Simulation summary

LiInPCl (R3m); LDA; electron band mass: 0.44 m_e
rhombohedral SnSi5C6 (#146); GFN1-xTB (tight binding); electron band mass: 0.62 m_e
trigonal W2Mo2S7Se (#156), (0001) in-plane biaxial strain of -1%; GFN1-xTB (tight binding) (remark: doubtful); electron band mass: 1.28 m_e
orthorhombic ordered W0.75Mo0.25Se2 (#25), (010) in-plane biaxial strain of +0.75%; vdW-DF (remark: doubtful); electron band mass: 0.77 m_e
monoclinic ordered Si0.5Ge2.5N4 (#6); BLYP; electron band mass: 0.30 m_e
cubic Sr7CaZr8O24 (#221); GGA-PBE; electron band mass: 0.51 m_e
aluminium arsenide, (110) in-plane biaxial strain of -0.8%; r²SCAN (remark: doubtful: the result may have an error that comes from the set-up or the analysis); electron band mass: 0.32 m_e; vs lab value: unstrained AlAs (F-43m): electron mass 0.71 m_e (low temperature)
KNaHI (P4mm); WC; electron band mass: 0.38 m_e